Calculated properties

Task: estimate the r2SCAN+rVV10 result for Cl6PbRb2Sr (P21/c, no. 14).
Answer: energy of formation -2.2 eV/atom

Q: What does r²SCAN give for Ca5O15Ta4 (P-3m1, no. 164)?
A: The energy of formation is -3.2 eV/atom.

Task: estimate the r²SCAN result for Ga2Sc3Zn3 (Cmcm, no. 63).
Answer: energy of formation -0.5 eV/atom

Q: What does r²SCAN give for Sc4Mo2Sn3C3 (C2/c)?
A: The energy of formation is -0.6 eV/atom.

Task: estimate the r²SCAN result for Se3Zr2 (C2/m, no. 12).
Answer: energy of formation -1.6 eV/atom

Q: What does r2SCAN+rVV10 give for B6H10N6 (C2/c, no. 15)?
A: The energy of formation is -0.6 eV/atom.

Task: estimate the r²SCAN result for AuBi2Pd2 (P4/mbm, no. 127).
Answer: energy of formation -0.1 eV/atom

Task: estimate the r²SCAN result for BaPtGa3 (Cmcm).
Answer: energy of formation -0.7 eV/atom

Task: estimate the r²SCAN result for Pt9RhZr2 (P4/mmm, no. 123).
Answer: energy of formation -0.7 eV/atom

Q: What does r²SCAN give for F6LiRhZn (P42nm, no. 102)?
A: The energy of formation is -2.4 eV/atom.

Task: estimate the r²SCAN result for Ag4As3Ba2Sb (P-4m2, no. 115).
Answer: energy of formation -0.6 eV/atom

Task: estimate the r²SCAN result for Ba4Pd2O (I4/mmm).
Answer: energy of formation -1.1 eV/atom

Q: What does r²SCAN give for Hf3MnZr2 (Cmmm, no. 65)?
A: The energy of formation is 0.0 eV/atom.

Task: estimate the r²SCAN result for Ge2La3Ni2 (Immm, no. 71).
Answer: energy of formation -0.7 eV/atom

Task: estimate the r²SCAN result for Co2FePt (I4/mmm, no. 139).
Answer: energy of formation -0.1 eV/atom

Task: estimate the r²SCAN result for Sc3Se2S2 (C2/m).
Answer: energy of formation -2.1 eV/atom